TPSS gives La₂CoO₄ (Cmce, No. 64) (optimized starting from the Cmc2_1 phase) (remark: doubtful: it includes the strain energy of another functional's geometry) a formation energy of -2.70 eV per atom.
WC predicts that PtTe (P4₂/mmc, No. 131) has a formation energy of 0.08 eV per atom.
PBEsol gives ordered TlGaSe₀.₅Te₁.₅ (Cmcm, No. 63) a formation energy of -0.37 eV per atom.
PET-OMat-S (machine-learned potential) gives In4As3Sb (P3m1) a formation energy of -0.19 eV per atom.
PET-MAD-S 1.6 (machine-learned potential) predicts that NbSi₇C₄Ge₄ (P3m1, No. 156) (remark: doubtful: it includes the strain energy of another functional's geometry) has a formation energy of 0.21 eV per atom.
PBEsol predicts that CSi₂O₆ (C222, No. 21) has a formation energy of -2.15 eV per atom.
PET-OMat-S (machine-learned potential) gives Fe₉MnPtPd (Pm, No. 6) a formation energy of 0.03 eV per atom.
PET-MAD-S 1.6+D3(BJ) (machine-learned potential) gives ordered Mg₀.₆₂₅Zn₀.₃₇₅Se₀.₇₅Te₀.₂₅ (P1, No. 1) (50% unlike-species pairs, P1 ordering) a formation energy of -1.11 eV per atom.
revTPSS predicts that HfW₂Mo₃C₆ (P3m1, No. 156) (remark: doubtful: it includes the strain energy of another functional's geometry) has a formation energy of -0.23 eV per atom.
PBE predicts that SiO₂ (I4/mmm, No. 139) has a formation energy of -2.68 eV per atom. Measurements on SiO2 (α quartz, P3121) find a formation enthalpy of -911 kJ/mol (298.15 K).
SCAN gives SrGeTeS₆ (P3̄1c, No. 163) (remark: doubtful: it includes the strain energy of another functional's geometry) a formation energy of -0.47 eV per atom.
PBE gives YSc₂N₃ (C2/m, No. 12) (50% unlike-species pairs, C2/m ordering) a formation energy of -1.79 eV per atom.
PBE+D3(BJ) gives ordered Ga₀.₅Al₁.₅O₃ (R32, No. 155) (remark: doubtful: it includes the strain energy of another functional's geometry) a formation energy of -2.74 eV per atom.
rev-vdW-DF2 predicts that AgCu₂In (F4̄3m, No. 216) has a formation energy of 0.07 eV per atom.
PET-OMat-S (machine-learned potential) predicts that ordered GeS₀.₇₅Se₀.₂₅ (Cmmm, No. 65) has a formation energy of -0.20 eV per atom.
PET-OMat-S (machine-learned potential) gives ordered CdS₀.₆Se₀.₄ (R3m, No. 160) a formation energy of -0.63 eV per atom.
PBEsol gives TiSi₂O₆ (C222, No. 21) a formation energy of -2.93 eV per atom.
SevenNet-l3i5 (machine-learned potential) gives MgGeO₂ (P4/nmm, No. 129) (remark: doubtful: it includes the strain energy of another functional's geometry) a formation energy of -1.64 eV per atom.
PBEsol predicts that NbMo₃As₄ (Pm, No. 6) has a formation energy of -0.38 eV per atom.
PET-OMat-S (machine-learned potential) gives CdHg6Se3Te4 (R3m) a formation energy of -0.21 eV per atom.
vdW-DF-cx predicts that Fe₂Co₆NiSi₃ (I4/mmm, No. 139) (remark: doubtful: it includes the strain energy of another functional's geometry) has a formation energy of -0.35 eV per atom.
PBE+U predicts that EuNd4Co10As10 (I4/mmm) has a formation energy of -0.70 eV per atom.
PET-MAD-S 1.6 (machine-learned potential) predicts that Y4AsPSe3 (P-6m2) has a formation energy of -1.66 eV per atom.
PBE predicts that ordered ZrCoSb₀.₇₅P₀.₂₅ (P4̄3m, No. 215) has a formation energy of -0.77 eV per atom.